We ran B2GP-PLYP-D3(BJ)//ωB97X-D3(BJ) on the gas-phase dissociative electron attachment e⁻ + GaCpMe2 → GaCpMe⁻ (rearranged) + CH3 (remark: not checked against measurements) and found that its thermochemical threshold at 0 K is 1.46 eV.

We ran transition-state theory on rev-vdW-DF2//r2SCAN+rVV10 on the ligand transfer F* + HCl → Cl* + HF, which hands Cl to a top Al atom (originally bonded to 3 O and 3 F) on F-terminated α-Al2O3(0001) (15.3 F/nm²) (surface area of 1.37 nm² per cell) (remark: r2SCAN+rVV10 missed its lab check on barriers; a lower path may exist) and found that its log10 of the rate per vacant site in s⁻¹ for barrier crossing from the gas phase, 1 Torr and 150 °C is -36.5, its log10 of the rate per vacant site in s⁻¹ for barrier crossing from the gas phase, 1 Torr and 250 °C is -29.0 and its log10 of the rate per vacant site in s⁻¹ for barrier crossing from the gas phase, 1 Torr and 350 °C is -23.9.

We ran HSE06-D3(BJ)//r2SCAN+rVV10 on the reaction Ge2H6(g) → GeH3* + GeH3* (dissociative adsorption) at two neighbouring rebonded atoms at a step's foot (bare Ge and bare Ge) on stepped silicon (001)-(2×1) surface, rebonded SB edge structure, all other surface sites capped by H (A = 4.73 nm² per surface cell) (remark: not checked against measurements) and found that its reactant adsorption energy (negative if bound) is -0.71 eV and its reaction energy with the separated reactants as the zero of energy, to the product is -2.61 eV.

We ran r2SCAN+rVV10 on the reaction Hf* + 4 F* + 4 Hhfac(g) → Hf(hfac)4(g) + 4 HF(g) at the added Hf atom (originally bonded to 6 F) on HfF4(100) with one added HfF4 unit (1.52 nm² cell) (remark: this method missed its lab check on which materials etch) and found that its overall energy of reaction per atom etched is 1.39 eV.